Calculations on SnGeSi₂ (space group I4̄2d) (at 300 K) with r2SCAN meta-GGA yield a median mean free path of heat-carrying phonons of 670 nm, a v_median of heat-carrying phonons of 2.8 km/s and a median τ of heat-carrying phonons of 230 ps.
With r2SCAN+SOC, we obtain for n-type carriers in germanium ditelluride (space group I4̄2d) (remark: The undoped crystal's own electrons and holes change the coefficient by 10 μV/K or more up to 10¹⁹ per cm³ at 600 K and up to 10¹⁹ at 900 K, and the second set's often at heavier doping and lower temperature too. Those values hang on the gap, and on giving electrons and holes the same relaxation time. r2SCAN usually makes a gap too narrow. HSE06 gives these bands a gap of 0.61 eV) a maximum S²σ/τ at 300 K of 5.0 ×10¹⁰ W/(m K² s), a maximum S²σ/τ at 600 K of 14 ×10¹⁰ W/(m K² s) and a maximum S²σ/τ at 900 K of 24 ×10¹⁰ W/(m K² s).
With HSE06+SOC, we obtain for free holes in AgCu₂TaSe₄ (space group P4̄2m) a thermoelectric power at 900 K and a carrier density of 1e+18 cm⁻³ of 694 uV/K, a thermoelectric power at 900 K and a carrier density of 1e+19 cm⁻³ of 496 uV/K, a thermoelectric power at 900 K and a carrier density of 1e+20 cm⁻³ of 303 uV/K and a thermoelectric power at 900 K and a carrier density of 1e+21 cm⁻³ of 132 uV/K.
With r2SCAN meta-GGA, we obtain for Mn4GaAl (space group P-1) a Δa/a_0 in percent at a ΔV/V_0 of 1% of 0.28, a percentage b-axis strain at 1% volumetric strain of 0.35 and a relative change in cell parameter c (%) for a relative volume change of 1% of 0.37.